Simulation summary

Crystal, Space group, System, Method, Result
Ti4Co7Ge3Si3, No. 160, "gold incorporated on the cobalt sublattice (Au(Co)) (12-fold site), 1 out of 14", r²SCAN, substitution energy 1.8 eV
Hf6Zr2CN7, No. 47, "boron incorporated on the nitrogen sublattice (B(N)) (site 5 of 5), 1 out of 14", HSE06, substitution energy 1.6 eV
Ta3Nb4N7, No. 38, "hafnium incorporated on the niobium sublattice (Hf(Nb)) (site 4 of 4), Hf doping level: 12.5%", r²SCAN, unit cell dimension a 2.880 angstrom; b 2.953 angstrom; length of lattice vector c 35.85 angstrom; average distance from the impurity site to the 6 nearest atoms 2.258 angstrom; atomic volume change ΔΩ/Ω0 0.612 %
Al3B2As5, Imm2, "(100) surface, 5.6 Å film", r²SCAN, CBM depth below vacuum 5.2 eV